Simulation summary

compound & case & functional & remark & result \\
\hline
an isolated pair of neutral P and Ta atoms & lowest electronic state found, relative to the separate atoms & scalar-relativistic PBE0 & not checked against measurements & V(r = 0.6 Å) 834.9 eV; V(r = 0.7 Å) 490.7 eV; V(r = 0.8 Å) 304.0 eV \\
potassium–yttrium neutral-atom pair in isolation & zero of energy at infinitely separated atoms, lowest electronic state obtained & scalar-relativistic CCSD(T) & not checked against measurements & V(r = 0.9 Å) 211.6 eV; V(r = 1 Å) 140.8 eV; V(r = 1.1 Å) 96.83 eV; V(r = 1.2 Å) 67.41 eV; V(r = 1.3 Å) 47.61 eV; V(r = 1.4 Å) 34.05 eV \\
germanium–hafnium neutral-atom pair in isolation & zero of energy at infinitely separated atoms, lowest electronic state obtained & scalar-relativistic r2SCAN & not checked against measurements & V(r = 0.35 Å) 8033.3 eV; V(r = 0.4 Å) 5420.7 eV; V(r = 0.45 Å) 3794.3 eV; V(r = 0.5 Å) 2726.6 eV; V(r = 0.6 Å) 1454.8 eV; V(r = 0.7 Å) 795.4 eV \\
potassium–niobium neutral-atom pair in isolation & zero of energy at infinitely separated atoms, lowest electronic state obtained & scalar-relativistic r2SCAN & not checked against measurements & V(r = 0.25 Å) 8366.8 eV; V(r = 0.3 Å) 5521.8 eV; V(r = 0.35 Å) 3850.8 eV; V(r = 0.4 Å) 2674.3 eV; V(r = 0.45 Å) 1905.6 eV; V(r = 0.5 Å) 1403.1 eV \\
oxygen–argon neutral-atom pair in isolation & zero of energy at infinitely separated atoms, lowest electronic state obtained & scalar-relativistic CCSD(T) & not checked against measurements & V(r = 2.4 Å) 0.214 eV; V(r = 2.6 Å) 0.081 eV; V(r = 2.8 Å) 0.023 eV \\
scandium–barium neutral-atom pair in isolation & zero of energy at infinitely separated atoms, lowest electronic state obtained & scalar-relativistic PBE0 & not checked against measurements & V(r = 0.25 Å) 11686.5 eV; V(r = 0.3 Å) 7510.4 eV; V(r = 0.35 Å) 5075.8 eV; V(r = 0.4 Å) 3579.1 eV; V(r = 0.45 Å) 2612.8 eV; V(r = 0.5 Å) 1926.3 eV \\
an isolated pair of neutral V and Pd atoms & lowest electronic state found, relative to the separate atoms & scalar-relativistic LDA & not checked against measurements & V(r = 0.25 Å) 10779.3 eV; V(r = 0.3 Å) 7030.9 eV; V(r = 0.35 Å) 4712.0 eV; V(r = 0.4 Å) 3289.1 eV; V(r = 0.45 Å) 2361.7 eV; V(r = 0.5 Å) 1739.5 eV \\
argon–iron neutral-atom pair in isolation & zero of energy at infinitely separated atoms, lowest electronic state obtained & scalar-relativistic PBE0 & not checked against measurements & V(r = 1.8 Å) 3.022 eV; V(r = 2 Å) 1.520 eV; V(r = 2.2 Å) 0.868 eV; V(r = 2.4 Å) 0.555 eV; V(r = 2.6 Å) 0.374 eV; V(r = 2.8 Å) 0.250 eV \\
argon–potassium neutral-atom pair in isolation & zero of energy at infinitely separated atoms, lowest electronic state obtained & scalar-relativistic Hartree-Fock & not checked against measurements & V(r = 2.8 Å) 0.383 eV; V(r = 3 Å) 0.245 eV; V(r = 3.25 Å) 0.159 eV; V(r = 3.5 Å) 0.114 eV \\
selenium–tantalum neutral-atom pair in isolation & zero of energy at infinitely separated atoms, lowest electronic state obtained & scalar-relativistic Hartree-Fock & not checked against measurements; lacks spin-orbit coupling, which matters here & V(r = 1 Å) 198.0 eV; V(r = 1.1 Å) 128.2 eV; V(r = 1.2 Å) 83.73 eV; V(r = 1.3 Å) 54.81 eV; V(r = 1.4 Å) 35.69 eV; V(r = 1.5 Å) 22.46 eV \\
beryllium–platinum neutral-atom pair in isolation & zero of energy at infinitely separated atoms, lowest electronic state obtained & scalar-relativistic CCSD(T) & not checked against measurements & V(r = 0.15 Å) 9049.8 eV; V(r = 0.2 Å) 4992.6 eV; V(r = 0.25 Å) 3056.9 eV; V(r = 0.3 Å) 2008.0 eV; V(r = 0.35 Å) 1369.1 eV; V(r = 0.4 Å) 955.5 eV \\
fluorine–silicon neutral-atom pair in isolation & zero of energy at infinitely separated atoms, lowest electronic state obtained & scalar-relativistic MP2 & not checked against measurements & V(r = 0.35 Å) 860.1 eV; V(r = 0.4 Å) 608.3 eV; V(r = 0.45 Å) 444.4 eV; V(r = 0.5 Å) 335.1 eV; V(r = 0.6 Å) 207.5 eV; V(r = 0.7 Å) 131.7 eV \\
an isolated pair of neutral Ga and Pb atoms & lowest electronic state found, relative to the separate atoms & scalar-relativistic r2SCAN & not checked against measurements & V(r = 0.8 Å) 554.6 eV; V(r = 0.9 Å) 342.8 eV; V(r = 1 Å) 213.8 eV \\
lithium–cadmium neutral-atom pair in isolation & zero of energy at infinitely separated atoms, lowest electronic state obtained & scalar-relativistic Hartree-Fock & not checked against measurements & V(r = 2.4 Å) 0.503 eV; V(r = 2.6 Å) 0.259 eV \\
gallium–technetium neutral-atom pair in isolation & zero of energy at infinitely separated atoms, lowest electronic state obtained & scalar-relativistic r2SCAN & not checked against measurements & V(r = 0.3 Å) 8435.9 eV; V(r = 0.35 Å) 5671.8 eV; V(r = 0.4 Å) 3923.2 eV; V(r = 0.45 Å) 2816.1 eV; V(r = 0.5 Å) 2071.0 eV; V(r = 0.6 Å) 1085.6 eV \\
lithium–gallium neutral-atom pair in isolation & zero of energy at infinitely separated atoms, lowest electronic state obtained & scalar-relativistic Hartree-Fock & not checked against measurements & V(r = 0.07 Å) 11314.3 eV; V(r = 0.1 Å) 6625.7 eV; V(r = 0.125 Å) 4621.6 eV; V(r = 0.15 Å) 3366.4 eV; V(r = 0.2 Å) 1923.7 eV; V(r = 0.25 Å) 1180.2 eV \\
sodium–rubidium neutral-atom pair in isolation & zero of energy at infinitely separated atoms, lowest electronic state obtained & scalar-relativistic ωB97M-V & not checked against measurements & V(r = 0.5 Å) 859.3 eV; V(r = 0.6 Å) 503.0 eV; V(r = 0.7 Å) 297.0 eV; V(r = 0.8 Å) 182.3 eV; V(r = 0.9 Å) 118.2 eV; V(r = 1 Å) 80.43 eV \\
an isolated pair of neutral Ne and In atoms & lowest electronic state found, relative to the separate atoms & scalar-relativistic ωB97M-V & not checked against measurements & V(r = 1.8 Å) 2.862 eV; V(r = 2 Å) 1.366 eV; V(r = 2.2 Å) 0.665 eV; V(r = 2.4 Å) 0.320 eV; V(r = 2.6 Å) 0.147 eV; V(r = 2.8 Å) 0.060 eV \\
lithium–beryllium neutral-atom pair in isolation & zero of energy at infinitely separated atoms, lowest electronic state obtained & scalar-relativistic Hartree-Fock & not checked against measurements & V(r = 0.25 Å) 263.8 eV; V(r = 0.3 Å) 187.1 eV; V(r = 0.35 Å) 135.4 eV; V(r = 0.4 Å) 99.52 eV; V(r = 0.45 Å) 74.21 eV; V(r = 0.5 Å) 56.16 eV \\
chlorine–manganese neutral-atom pair in isolation & zero of energy at infinitely separated atoms, lowest electronic state obtained & scalar-relativistic r2SCAN & not checked against measurements & V(r = 0.5 Å) 850.1 eV; V(r = 0.6 Å) 496.6 eV; V(r = 0.7 Å) 291.6 eV; V(r = 0.8 Å) 167.6 eV; V(r = 0.9 Å) 100.7 eV; V(r = 1 Å) 64.42 eV \\
hydrogen–xenon neutral-atom pair in isolation & zero of energy at infinitely separated atoms, lowest electronic state obtained & scalar-relativistic r2SCAN & not checked against measurements & V(r = 1.2 Å) 7.197 eV; V(r = 1.3 Å) 5.007 eV; V(r = 1.4 Å) 3.538 eV; V(r = 1.5 Å) 2.530 eV; V(r = 1.6 Å) 1.822 eV; V(r = 1.8 Å) 0.945 eV \\
an isolated pair of neutral Cl and Te atoms & lowest electronic state found, relative to the separate atoms & scalar-relativistic LDA & not checked against measurements & V(r = 1.2 Å) 68.43 eV; V(r = 1.3 Å) 44.66 eV; V(r = 1.4 Å) 28.10 eV; V(r = 1.5 Å) 16.76 eV; V(r = 1.6 Å) 9.126 eV; V(r = 1.8 Å) 0.781 eV \\
cobalt–tellurium neutral-atom pair in isolation & zero of energy at infinitely separated atoms, lowest electronic state obtained & scalar-relativistic PBE0 & not checked against measurements & V(r = 2.2 Å) -2.435 eV \\
helium–boron neutral-atom pair in isolation & zero of energy at infinitely separated atoms, lowest electronic state obtained & scalar-relativistic LDA & not checked against measurements & V(r = 1.2 Å) 1.689 eV; V(r = 1.3 Å) 1.244 eV; V(r = 1.4 Å) 0.917 eV; V(r = 1.5 Å) 0.669 eV; V(r = 1.6 Å) 0.479 eV; V(r = 1.8 Å) 0.224 eV \\
an isolated pair of neutral H and Ni atoms & lowest electronic state found, relative to the separate atoms & scalar-relativistic ωB97M-V & not checked against measurements & V(r = 0.05 Å) 5570.8 eV; V(r = 0.07 Å) 3514.6 eV; V(r = 0.1 Å) 2074.1 eV; V(r = 0.125 Å) 1459.7 eV; V(r = 0.15 Å) 1078.2 eV; V(r = 0.2 Å) 636.6 eV \\
magnesium–arsenic neutral-atom pair in isolation & zero of energy at infinitely separated atoms, lowest electronic state obtained & scalar-relativistic r2SCAN & not checked against measurements & V(r = 0.2 Å) 7590.8 eV; V(r = 0.25 Å) 4782.2 eV; V(r = 0.3 Å) 3131.3 eV; V(r = 0.35 Å) 2122.3 eV; V(r = 0.4 Å) 1484.6 eV; V(r = 0.45 Å) 1072.8 eV \\
hafnium–iridium neutral-atom pair in isolation & zero of energy at infinitely separated atoms, lowest electronic state obtained & scalar-relativistic Hartree-Fock & not checked against measurements; lacks spin-orbit coupling, which matters here & V(r = 1.8 Å) 2.918 eV; V(r = 2 Å) 0.173 eV \\
aluminum–thallium neutral-atom pair in isolation & zero of energy at infinitely separated atoms, lowest electronic state obtained & scalar-relativistic CCSD(T) & not checked against measurements; lacks spin-orbit coupling, which matters here & V(r = 1.6 Å) 11.05 eV; V(r = 1.8 Å) 4.468 eV; V(r = 2 Å) 1.275 eV; V(r = 2.2 Å) -0.224 eV; V(r = 2.4 Å) -0.856 eV \\
an isolated pair of neutral Se and Rb atoms & lowest electronic state found, relative to the separate atoms & scalar-relativistic ωB97M-V & not checked against measurements & V(r = 2.2 Å) -0.099 eV; V(r = 2.4 Å) -1.450 eV \\
potassium–cobalt neutral-atom pair in isolation & zero of energy at infinitely separated atoms, lowest electronic state obtained & scalar-relativistic ωB97M-V & not checked against measurements & V(r = 1.1 Å) 40.13 eV; V(r = 1.2 Å) 25.64 eV; V(r = 1.3 Å) 16.36 eV; V(r = 1.4 Å) 10.56 eV; V(r = 1.5 Å) 7.044 eV; V(r = 1.6 Å) 4.606 eV \\
manganese–hafnium neutral-atom pair in isolation & zero of energy at infinitely separated atoms, lowest electronic state obtained & scalar-relativistic CCSD(T) & not checked against measurements; lacks spin-orbit coupling, which matters here & V(r = 1 Å) 119.5 eV; V(r = 1.1 Å) 70.20 eV; V(r = 1.2 Å) 40.88 eV; V(r = 2 Å) 0.216 eV \\
nitrogen–scandium neutral-atom pair in isolation & zero of energy at infinitely separated atoms, lowest electronic state obtained & scalar-relativistic ωB97M-V & not checked against measurements; the basis may hold a barely bound electron too tightly & V(r = 0.5 Å) 387.2 eV \\